ZnGeN2 (R3m), (11-20) surface, 8.0 Å film
functional: GGA-PBE
CBM depth below vacuum: 5.07 eV

Co1 Ir1 V6 (Pm-3), substitutional Fe impurity at the Co site, substituted fraction x = 1/4
functional: GGA-PBEsol
density of states within about 0.4 eV of the Fermi energy: 0.879 states/eV per atom

hexagonal perovskite rubidium nickel trichloride
functional: r²SCAN
computed E_g: 2.24 eV

Cd2 Mg3 Te6 Zn1 (Cm)
functional: GGA-PBEsol
D_calc: 4.780 g/cm^3
mean nearest-neighbour distance: 2.723 angstrom
a: 7.830 angstrom
unit cell dimension b: 13.57 angstrom
unit-cell edge length c: 7.826 angstrom
β (conventional cell): 109.4 degrees